Crystal; System; Theory; ⟨dNN⟩ [Å]; Shortest O nearest-neighbour distance [Å]; Distance from O to its farthest first-shell neighbor [Å]
rutile GeO2; +3.6% shear strain between [001] and [100]; r²SCAN; 1.859; 1.859; 1.909